First-principles data

When MnFe3O5 (#63) is calculated with r2SCAN+U, the formation energy is -1.69 eV per atom.

When Tm6UO12 (#148) is calculated with r²SCAN, the formation energy is -3.93 eV per atom.

When LaAgP4O12 (#14) is calculated with r²SCAN, the formation energy is -2.46 eV per atom.

When SmCrS3 (#62) is calculated with r²SCAN, the formation energy is -1.73 eV per atom.

When LiLa4NiO8 (#65) is calculated with r2SCAN+U, the formation energy is -3.16 eV per atom.

We ran r2SCAN+U on Ba2CoPtO6 (#164) and found that its formation energy is -1.87 eV per atom.

We ran r²SCAN on gadolinium oxyselenide (#164) and found that its formation energy is -3.34 eV per atom.

We ran r²SCAN on MnRuAs (#189) and found that its formation energy is -0.39 eV per atom.

We ran r2SCAN+U on BiCr3(BO3)4 (R32) and found that its formation energy is -2.42 eV per atom.

We ran r²SCAN on monoclinic nickel diphosphide and found that its formation energy is -0.42 eV per atom. Experiment gives it a formation enthalpy of -30.9 kcal/mol (298 K).

We ran r2SCAN+rVV10 on Ag2AlBr5 (#15) and found that its formation energy is -0.79 eV per atom.

We ran r²SCAN on Sr6Fe(CN2)2N3 (#18) and found that its formation energy is -0.86 eV per atom.

When Ti2Se3 (R-3) is calculated with r²SCAN, the formation energy is -1.35 eV per atom.

We ran r2SCAN+rVV10 on bismuth diselenide (#12) and found that its formation energy is -0.35 eV per atom.

We ran r²SCAN on BaLaFe2O6 (P4/mmm) and found that its formation energy is -2.51 eV per atom.

We ran r²SCAN on Sr2ZnO3 (#15) and found that its formation energy is -2.53 eV per atom.

When KMgBr2Cl (P21/m) is calculated with r2SCAN+rVV10, the formation energy is -1.94 eV per atom.

When Na3Nd2PaTe6 (C2/m) is calculated with r2SCAN+rVV10, the formation energy is -1.40 eV per atom.

When Sr5V3O13 (P63/m) is calculated with r²SCAN, the formation energy is -3.03 eV per atom.

When BiMn2O2(AsO4) (#62) is calculated with r2SCAN+U, the formation energy is -1.75 eV per atom.

When Ca3MgO4 (#65) is calculated with r²SCAN, the formation energy is -3.07 eV per atom.

When Ba2GdMoO6 (#12) is calculated with r2SCAN+U, the formation energy is -3.04 eV per atom.

When NaBaScSi2O7 (#11) is calculated with r²SCAN, the formation energy is -3.20 eV per atom.

When Zn2SnSiN4 (#82) is calculated with r²SCAN, the formation energy is -0.50 eV per atom.